Computed values

Q: What does HSE06 give for ZrCuSiAs-type CeCuOSe (on the lattice of CeCuOTe)?
A: The total magnetic moment per atom is 0.25 μ_B/atom.

Task: estimate the r2SCAN result for LaCo2Sn2B (lanthanum cobalt tin boride) in P4/mmm (on the lattice of LaCo2Ga2B).
Answer: total magnetic moment per atom 0.26 μ_B/atom

Q: What does r2SCAN give for FeNi2HgN in P4/mmm (on the lattice of FeNi2ZnN)?
A: The total magnetic moment per atom is 0.53 μ_B/atom.

Q: What does PBEsol give for Ir2MnAl in P4/mmm?
A: The total magnetic moment per atom is 1.03 μ_B/atom.

Q: What does PBEsol give for FeCo2NiB2 (iron cobalt nickel boride) in Fmm2?
A: The total magnetic moment per atom is 0.65 μ_B/atom.

Q: What does rVV10 give for Cu3Au-type Ni3In?
A: The total magnetic moment per atom is 0.18 μ_B/atom.

Task: estimate the LDA result for VZr2Se3S3 in P1.
Answer: total magnetic moment per atom 0.11 μ_B/atom

Q: What does PBEsol give for Ba2FeAgO6 (barium iron silver oxide) in Fm-3m (remark: not the ground state)?
A: The total magnetic moment per atom is 0.33 μ_B/atom.

Task: estimate the HSE06 result for MoTlOCl4 in C2 (+1.5% biaxial strain in the (100) plane, other dimensions held).
Answer: total magnetic moment per atom 0.14 μ_B/atom

Q: What does r2SCAN give for Zr3FeO (zirconium iron oxide) in Pm-3m (remark: not the ground state)?
A: The total magnetic moment per atom is 0.49 μ_B/atom.

Task: estimate the PBEsol+SOC result for PrNiO3 (praseodymium nickel oxide) in R-3c.
Answer: total magnetic moment per atom 0.36 μ_B/atom

Q: What does LDA give for Mn2As (manganese arsenide) in P4/nmm?
A: The total magnetic moment per atom is 1.77 μ_B/atom.

Task: estimate the r2SCAN+rVV10 result for CoNbO3 (cobalt niobium oxide) in R-3 (remark: not the ground state).
Answer: total magnetic moment per atom 0.40 μ_B/atom

Task: estimate the LDA result for LaCoNiP2 in I-4m2 (+2% biaxial strain in the (001) plane, other dimensions held).
Answer: total magnetic moment per atom 0.12 μ_B/atom

Q: What does r2SCAN give for MnSe (manganese selenide) in I-4m2?
A: The total magnetic moment per atom is 0.00 μ_B/atom.

Task: estimate the LDA (VWN) result for Ba2V2Se2OF2 in I4/mmm (+1.5% uniaxial strain along [100]) (remark: not the ground state).
Answer: total magnetic moment per atom 0.42 μ_B/atom

Task: estimate the r2SCAN result for CoFeSb (cobalt iron antimonide) in P4/nmm (remark: doubtful: two programs disagree under PBEsol).
Answer: total magnetic moment per atom 1.52 μ_B/atom

Q: What does r2SCAN give for intermetallic VPt2Al in Fm-3m (on the lattice of VNi2Al) (remark: doubtful: two programs disagree under PBEsol)?
A: The total magnetic moment per atom is 0.58 μ_B/atom.

Task: estimate the PBEsol result for L12 Fe3Ga in Pm-3m (-1% biaxial strain in the (001) plane).
Answer: total magnetic moment per atom 1.70 μ_B/atom

Q: What does PBEsol give for L12 Ni3Co in Pm-3m?
A: The total magnetic moment per atom is 0.91 μ_B/atom.
In the lab, Co0.25Ni0.75 (alloy, fcc, Fm-3m) shows a saturation moment per atom of 0.876 μB (298 K).

Task: estimate the HSE06 result for Eu4CdSTe4 in R3m.
Answer: total magnetic moment per atom 2.80 μ_B/atom

Q: What does HSE12s give for ScNb2Mn3 in P4/mmm (at 8 GPa) (remark: doubtful: the cells may be in different spin or electronic states, so their differences needn't come from the stated change)?
A: The total magnetic moment per atom is 1.24 μ_B/atom.

Q: What does r2SCAN give for intermetallic Mo3Ni in Pm-3n (on the lattice of Ta3Ni)?
A: The total magnetic moment per atom is 0.00 μ_B/atom.

Q: What does LDA give for VRuNiAu in Pmmm?
A: The total magnetic moment per atom is 0.04 μ_B/atom.